Simulation summary

YScSbTe (R3m, #160) by r²SCAN+rVV10 -> unscreened Drude plasma energy 2.52 eV, smallest eigenvalue of the unscreened plasma frequency tensor 1.73 eV, energy of the lowest plasmon mode 15.68 eV, onset of interband transitions 0.39 eV, total solar absorptance of an opaque surface 62 %, visible light transmittance of a 10 nm film 39 %
LaMg2In (P4/mmm, #123) by r2SCAN -> unscreened Drude plasma energy 3.84 eV, smallest eigenvalue of the unscreened plasma frequency tensor 3.54 eV, energy of the lowest plasmon mode 11.40 eV, plasmonic quality factor −ε_1/ε_2 at 633 nm 0.45, total solar absorptance of an opaque surface 39 %, visible light transmittance of a 10 nm film 27 %
MgSc2Zr3N6 (C2/m, #12) by r2SCAN -> unscreened Drude plasma energy 5.18 eV, smallest eigenvalue of the unscreened plasma frequency tensor 4.99 eV, energy of the lowest plasmon mode 1.99 eV, width of the transparent region above the plasmon frequency 0.82 eV, plasmonic quality factor −ε_1/ε_2 at 633 nm 0.35, total solar absorptance of an opaque surface 45 %
MgFePt6 (P4/mmm) by r2SCAN -> unscreened Drude plasma energy 5.44 eV, plasmonic quality factor −ε_1/ε_2 at 633 nm 0.44, total solar absorptance of an opaque surface 32 %, visible light transmittance of a 10 nm film 15 %, ⟨ε_2^inter⟩ (800–2500 nm) 47
BaMg2AuGa (I4mm, #107) by r2SCAN -> unscreened Drude plasma energy 4.04 eV, smallest eigenvalue of the unscreened plasma frequency tensor 3.57 eV, energy of the lowest plasmon mode 8.65 eV, plasmonic quality factor −ε_1/ε_2 at 633 nm 0.55, total solar absorptance of an opaque surface 37 %, visible light transmittance of a 10 nm film 27 %
VNiGa (I4mm, #107) by r2SCAN -> unscreened Drude plasma energy 3.43 eV, energy of the lowest plasmon mode 17.17 eV, total solar absorptance of an opaque surface 45 %, visible light transmittance of a 10 nm film 19 %, ⟨ε_2^inter⟩ (800–2500 nm) 32
Y3Cu8In (R3m, #160) by r2SCAN -> unscreened Drude plasma energy 2.72 eV, smallest eigenvalue of the unscreened plasma frequency tensor 2.47 eV, energy of the lowest plasmon mode 12.53 eV, plasmonic quality factor −ε_1/ε_2 at 633 nm 0.25, total solar absorptance of an opaque surface 37 %, visible light transmittance of a 10 nm film 24 %
ZrIr2Zn (P4/mmm, #123) by r2SCAN -> unscreened Drude plasma energy 4.03 eV, smallest eigenvalue of the unscreened plasma frequency tensor 3.79 eV, energy of the lowest plasmon mode 14.34 eV, total solar absorptance of an opaque surface 45 %, visible light transmittance of a 10 nm film 16 %, hyperbolic window width 0.00 eV
Y3Au2Zn4 (C2/m) by r2SCAN -> unscreened Drude plasma energy 4.62 eV, smallest eigenvalue of the unscreened plasma frequency tensor 4.03 eV, energy of the lowest plasmon mode 12.81 eV, plasmonic quality factor −ε_1/ε_2 at 633 nm 0.77, total solar absorptance of an opaque surface 35 %, visible light transmittance of a 10 nm film 41 %
CaNi6Si4 (P-6m2, #187) by r2SCAN -> unscreened Drude plasma energy 3.35 eV, smallest eigenvalue of the unscreened plasma frequency tensor 2.96 eV, energy of the lowest plasmon mode 18.42 eV, total solar absorptance of an opaque surface 43 %, visible light transmittance of a 10 nm film 27 %, hyperbolic window width 0.00 eV
MgIrCuAl (F-43m) by r2SCAN -> unscreened Drude plasma energy 7.19 eV, energy of the lowest plasmon mode 17.90 eV, plasmonic quality factor −ε_1/ε_2 at 633 nm 1.1, total solar absorptance of an opaque surface 28 %, visible light transmittance of a 10 nm film 44 %, ⟨ε_2^inter⟩ (800–2500 nm) 32
Ni5Ga (Cmmm) by r2SCAN -> unscreened Drude plasma energy 4.90 eV, smallest eigenvalue of the unscreened plasma frequency tensor 4.60 eV, energy of the lowest plasmon mode 12.65 eV, plasmonic quality factor −ε_1/ε_2 at 633 nm 0.53, total solar absorptance of an opaque surface 31 %, visible light transmittance of a 10 nm film 22 %
Ca4Au5In (P4/mmm, #123) by r2SCAN -> unscreened Drude plasma energy 5.50 eV, smallest eigenvalue of the unscreened plasma frequency tensor 4.48 eV, energy of the lowest plasmon mode 10.95 eV, plasmonic quality factor −ε_1/ε_2 at 633 nm 0.90, total solar absorptance of an opaque surface 28 %, visible light transmittance of a 10 nm film 40 %
NiPdPtSn (P4/nmm) by r2SCAN -> unscreened Drude plasma energy 4.98 eV, smallest eigenvalue of the unscreened plasma frequency tensor 4.49 eV, energy of the lowest plasmon mode 14.62 eV, plasmonic quality factor −ε_1/ε_2 at 633 nm 0.29, total solar absorptance of an opaque surface 38 %, visible light transmittance of a 10 nm film 28 %
Sc2NiP2 (P6_3/mmc, #194) by r2SCAN -> unscreened Drude plasma energy 2.74 eV, smallest eigenvalue of the unscreened plasma frequency tensor 1.88 eV, energy of the lowest plasmon mode 17.78 eV, total solar absorptance of an opaque surface 55 %, visible light transmittance of a 10 nm film 33 %, hyperbolic window width 0.18 eV
Sc6Al2N (Fm-3m, #225) by r2SCAN -> unscreened Drude plasma energy 2.78 eV, energy of the lowest plasmon mode 13.82 eV, plasmonic quality factor −ε_1/ε_2 at 633 nm 0.32, total solar absorptance of an opaque surface 47 %, visible light transmittance of a 10 nm film 32 %, ⟨ε_2^inter⟩ (800–2500 nm) 29